DFT results

Pb<sub>2</sub>Ba<sub>7</sub>Li<sub>2</sub>P<sub>12</sub>O<sub>40</sub> [P-1, triclinic]
functional: RS-DDH
theoretical band gap: 7.6 eV

Cr<sub>3</sub>WTa<sub>4</sub>N<sub>4</sub> [Amm2, orthorhombic]
functional: HSE06
energy of formation: -0.6 eV per atom

Pd<sub>6</sub>AlTe [P4/mmm, tetragonal]
functional: optB88-vdW
density of states within about 0.2 eV of the Fermi level: 0.667 states/eV per atom

CoNi3GeSi3 [Pm], on the lattice of CoPt3GeSi3
functional: PBEsol
density of states within about 0.2 eV of the Fermi level: 0.402 states/eV per atom

LuPd4 [I4/m]
functional: r2SCAN
density: 12.14 g/cm³
mean distance to the nearest neighbour: 2.776 Å
lattice constant a: 6.344 Å
lattice constant c: 4.082 Å
mean distance from the Pd site to its 12 nearest neighbours: 2.851 Å

ZnCuLuAs<sub>2</sub> [P3m1, trigonal]
functional: r2SCAN
energy of formation: -0.8 eV per atom

RhTeBr [R3m, rhombohedral]
functional: LDA
energy of formation: -0.6 eV per atom

Al<sub>4</sub>Ga<sub>2</sub>AuLa [P4/mmm, tetragonal]
functional: MACE-MPA-0 (machine-learned potential)
volume: 20 Å³ per atom

NiZnC6N6 [Fm-3m]
functional: HSE06
lattice constant a: 10.30 Å
density: 1.701 g/cm³
mean distance to the nearest neighbour: 1.273 Å

black orthorhombic PbCsI<sub>3</sub>, (001) in-plane biaxial strain of +1.5%
functional: HSE06
theoretical smallest direct gap: 3.290 eV

SnAlMn [P4/nmm, tetragonal], udud magnetic order
functional: GAM
theoretical band gap: 0.0 eV

Mn<sub>3</sub>CaSiGe<sub>3</sub>O<sub>12</sub> [R-3, rhombohedral], in the unit cell of CaCu<sub>3</sub>SiGe<sub>3</sub>O<sub>12</sub>
functional: LDA+U
net moment: 0.8 μB per atom

Li<sub>2</sub>SrS<sub>2</sub> [I4<sub>1</sub>/amd, tetragonal]
functional: PBEsol
volume: 22 Å³ per atom

K3Ag3SbAs [R3m]
functional: PBEsol
onset of strong absorption (10 per μm): 1.621 eV
reflectance at 589 nm: 45.54 %
refractive index at 589 nm: 4.443
extinction coefficient at 589 nm: 1.735
refractive index at 193 nm: 1.145
extinction coefficient at 193 nm: 1.176

PtRu<sub>4</sub>V<sub>5</sub> [P4/mmm, tetragonal]
functional: r2SCAN
volume: 14 Å³ per atom

RuY [Pm-3m, cubic]
functional: r2SCAN
volume: 20 Å³ per atom

Cu<sub>2</sub>RhFe<sub>5</sub> [I4/mmm, tetragonal]
functional: PBEsol
net moment: 1.7 μB per atom

Pb<sub>3</sub>SeTe<sub>2</sub> [Cmmm, orthorhombic], under 8 GPa
functional: r2SCAN
lattice constant a: 5.361 Å
lattice constant b: 15.98 Å
lattice constant c: 3.699 Å
density: 10.02 g/cm³
mean distance to the nearest neighbour: 3.181 Å
shortest distance from Pb to its first shell of neighbours: 3.106 Å

C<sub>20</sub>H<sub>20</sub>S<sub>2</sub> [P-1, triclinic]
functional: rMGGAC
remark: doubtful
hole mass (harmonic mean over directions): 5.942 m_e

CoAsS [P2<sub>1</sub>/c, monoclinic], in the unit cell of CoPS
functional: r2SCAN
mean distance to the nearest neighbour: 2.195 Å
mean distance from the As site to its 4 nearest neighbours: 2.270 Å

SrInVF6 [P312]
functional: PBEsol
net moment: 0.2 μB per atom

FeSc<sub>3</sub>O<sub>6</sub> [Cmc2<sub>1</sub>, orthorhombic], AFM stacking of FM (001) layers
functional: PBEsol
net moment: 0.0 μB per atom

W<sub>4</sub>V<sub>2</sub>C<sub>3</sub>N<sub>3</sub> [P3m1, trigonal]
functional: MS-PBEl
energy of formation: -0.3 eV per atom

WMoS3Se, sheet, +2% uniaxial strain in its plane, at right angles to a shortest lattice vector
functional: revTPSS
theoretical band gap: 1.6 eV